Simulation summary

TiRhSn (space group Cm)
functional: r2SCAN
C<sub>44</sub>: 60.4 GPa
C<sub>55</sub>: 54.1 GPa
C<sub>66</sub>: 53.4 GPa
C<sub>15</sub>: 30.1 GPa
C<sub>25</sub>: 5.8 GPa
C<sub>35</sub>: 10.6 GPa

AlGaBeSe<sub>4</sub> (space group I-4)
functional: r2SCAN shifted to the HSE06 gap
ordinary refractive index at 589 nm: 2.58
refractive index along the c axis at 589 nm: 2.63

Zr3RuGa3 (space group C2/m)
functional: r2SCAN
ΔH<sub>f</sub>: -0.64 eV atom⁻¹

Rb2Zn3BeF12 (space group R-3m)
functional: r2SCAN
d<sub>NN</sub>(Be–F): 1.74 Å
d<sub>NN</sub>(Zn–F): 1.91 Å
d<sub>NN</sub>(Rb–F): 3.02 Å